According to DD-PBE0 on HSE06 geometries, a silicon–nitrogen divacancy (V_Si–V_N) in β-N4Si3 [P63/m] (charge +1, spin 1, on the N site with 3 Si at a mean 1.73 Å, about C1 symmetry, nucleus: N with 3 Si at 1.70 to 1.74 Å, 4.83 Å from the atom with the most spin, mean of 2 alike) has an a_iso(¹⁴N) of 3.15 MHz, a ¹⁴N dipolar HFCC A_dip (A∥ = A_iso + 2A_dip) of 1.35 MHz, a ¹⁴N NQCC of -2.23 MHz and a ∫(ρ↑ − ρ↓) dV over the atom's Voronoi cell of 0.046 electrons.
At the PBEsol on HSE06 geometries level, a nitrogen–aluminum divacancy (V_N–V_Al) in wurtzite AlN (charge -1, spin 1/2, about Cs symmetry, nucleus: N with 4 Al at 1.85 to 1.91 Å, 1.85 Å from the atom with the most spin, mean of 2 alike, the lower in isotropic coupling's size of 2 such) shows an a_iso(¹⁴N) of 4.63 MHz, a ¹⁴N dipolar HFCC A_dip (A∥ = A_iso + 2A_dip) of 1.27 MHz, a ¹⁴N NQCC of 0.47 MHz and a ∫(ρ↑ − ρ↓) dV over the atom's Voronoi cell of 0.025 electrons.
According to HSE06, a substitutional Al impurity at the Si site in sinoite (N2OSi2) (charge 0, spin 1/2, about C1 symmetry, nucleus: N with 2 Si at 1.76 Å and 1 Al at 1.93 Å, with the most spin) has an a_iso(¹⁴N) of 24.7 MHz, a ¹⁴N dipolar HFCC A_dip (A∥ = A_iso + 2A_dip) of 36.8 MHz, a ¹⁴N NQCC of 4.65 MHz, a quadrupole asymmetry parameter of 0.40, a ∫(ρ↑ − ρ↓) dV over the atom's Voronoi cell of 0.781 electrons and a spin-up minus spin-down s occupation in the atom's PAW sphere of 0.019 electrons.
At the PBEsol on HSE06 geometries level, interstitial H next to interstitial H in h-BN [P63/mmc] (at the measured lattice, charge -1, spin 1/2, about C2h symmetry, nucleus: N with 3 B at 1.43 to 1.49 Å, 2.25 Å from the atom with the most spin, mean of 4 alike) (remark: this charge is never the stable one) shows an a_iso(¹⁴N) of 4.74 MHz, a ¹⁴N dipolar HFCC A_dip (A∥ = A_iso + 2A_dip) of 1.93 MHz, a ¹⁴N NQCC of -0.30 MHz and a ∫(ρ↑ − ρ↓) dV over the atom's Voronoi cell of 0.036 electrons.
At the PBEsol on HSE06 geometries level, a nitrogen–gallium divacancy (V_N–V_Ga) in wurtzite GaN [P63mc] (charge -1, spin 1/2, about C1 symmetry, nucleus: N with 4 Ga at 1.94 to 1.96 Å, 2.97 Å from the atom with the most spin) shows an a_iso(¹⁴N) of 2.71 MHz, a ¹⁴N dipolar HFCC A_dip (A∥ = A_iso + 2A_dip) of 2.11 MHz, a ¹⁴N NQCC of 0.08 MHz and a ∫(ρ↑ − ρ↓) dV over the atom's Voronoi cell of 0.039 electrons.
At the DD-PBE0 on HSE06 geometries level, a substitutional N impurity at the O site in B4 OZn (charge 0, spin 1/2, about Cs symmetry, nucleus: N with 4 Zn at 1.96 to 2.01 Å, part of the defect and with the most spin) (remark: its structure isn't quite that of the measured centre) shows an a_iso(¹⁴N) of 18.7 MHz, a ¹⁴N dipolar HFCC A_dip (A∥ = A_iso + 2A_dip) of 31.8 MHz, a ¹⁴N NQCC of 5.47 MHz and a ∫(ρ↑ − ρ↓) dV over the atom's Voronoi cell of 0.687 electrons.
According to HSE06, the Zn-N pair (Zn_Ga–N_O) in GaInO4Zn [P2/m] (Ga and Zn ordered in rows, charge +3, spin 1/2, on the O site with 1 Ga and 3 In at a mean 2.15 Å, about C1 symmetry, nucleus: N with 2 O at 1.34 to 1.35 Å and 1 In at 2.28 Å, part of the defect and with the most spin) has an a_iso(¹⁴N) of 42.3 MHz, a ¹⁴N dipolar HFCC A_dip (A∥ = A_iso + 2A_dip) of 38.5 MHz, a ¹⁴N NQCC of 4.78 MHz, a quadrupole asymmetry parameter of 0.35, a ∫(ρ↑ − ρ↓) dV over the atom's Voronoi cell of 0.625 electrons and a spin-up minus spin-down s occupation in the atom's PAW sphere of 0.022 electrons.
At the r2SCAN on HSE06 geometries level, the H-N pair (H_i–N_O) in α-quartz O2Si (charge -1, spin 1/2, about C1 symmetry, nucleus: N with 1 H at 1.08 Å and 2 Si at 1.67 Å, part of the defect, 1.08 Å from the atom with the most spin) (remark: this charge is never the stable one; in a test radical the isotropic part was over 25% off the all-electron value) shows an a_iso(¹⁴N) of 64.8 MHz and a ¹⁴N dipolar HFCC A_dip (A∥ = A_iso + 2A_dip) of 3.69 MHz.